| compound | symmetry | system | functional | remark | result |
|---|---|---|---|---|---|
| RuHfB | P-62m | - | MACE-MPA-0 (machine-learned potential) | - | shear modulus (Hill average) 116.0 GPa; Young's modulus (Hill average) 295.3 GPa; elastic constant C11 379.6 GPa; elastic constant C12 133.5 GPa; elastic constant C13 149.0 GPa; elastic constant C33 324.6 GPa |
| Mg4As2O9 | P-3c1 | (0001) in-plane biaxial strain of -3.6% | PBE | doubtful | hole mass (harmonic mean over directions) 1.796 m_e |
| W3NbO8 | Cmmm | - | PBEsol | - | density of states within about 0.4 eV of the Fermi level 0.322 states/eV per atom |
| aluminium tantalate (AlTaO4) | P-4m2 | - | PBEsol | - | calculated band gap 3.06 eV |
| WTiO5 | Pmn21 | [010] axis strained uniaxially by +1% | PBE | - | energy relative to the unstrained cell 0.506 meV/atom; uniaxial stress, positive in tension 1.120 GPa |
| LiK3O2 | Pn-3m | - | r2SCAN | - | mean electron mass 0.45 electron masses |
| Ni3Pt3Fe2 | Pmm2 | (001) in-plane biaxial strain of +1.6% | PBE | - | net moment 1.17 μB per atom |
| gallium(III) nitride (GaN) | P-6m2 | - | PBE | - | density of states within about 0.2 eV of the Fermi level 0.273 states/eV per atom; mean Fermi velocity 4.981 10⁵ m/s; energy relative to the wurtzite structure 945.9 meV/atom |
| Ni3RuGe4 | Pm | [001] axis strained uniaxially by +3.6% | PBEsol | - | volume 13.7 Å³ per atom |
| c-boron nitride | - | under biaxial strain of +2% in the (001) plane, other dimensions fixed | CHGNet 0.3.0 (machine-learned potential) | - | lowest optical phonon at the zone centre (negative if imaginary) 731.8 cm⁻¹ |
| MgScAlO4 | R3m | +1.5% biaxial strain in the (0001) plane, other dimensions held | PBEsol | - | energy relative to the unstrained cell 5.866 meV/atom; mean in-plane stress, positive in tension 5.581 GPa |
| TiSi2O6 | C222 | in the unit cell of GeSi2O6 | PBEsol | - | mean distance to the nearest neighbour 1.619 Å; mean distance from the Ti site to its 4 nearest neighbours 1.773 Å |